DFT results

CuZnBa2 (P4/mmm, No. 123) by MS1 (remark: doubtful) → average v_F 3.663 10⁵ m/s
In2AgZn (P4mm) by HISS (remark: doubtful) → average v_F 12.86 10⁵ m/s
PbSnIn2 (I-4m2, No. 119), -1% [010] uniaxial strain by r²SCAN+rVV10 (remark: doubtful) → average v_F 10.13 10⁵ m/s
GaCa2Sr (P4/mmm, No. 123) by DFT-PBEsol (remark: doubtful) → average v_F 3.583 10⁵ m/s
InPtCa2 (P4/mmm, No. 123) by TPSS (remark: doubtful) → average v_F 6.376 10⁵ m/s
GaCuNi2 (P4/mmm, No. 123), applied [110]–[001] shear of +2.25% by WC (remark: doubtful) → average v_F 3.828 10⁵ m/s
Pb2ZnZr (P4/mmm, No. 123), at 1.5 GPa by LDA+SOC (remark: doubtful) → average v_F 5.186 10⁵ m/s
ZnCuAu2 (P4/mmm, No. 123) by LAK (remark: doubtful) → average v_F 12.49 10⁵ m/s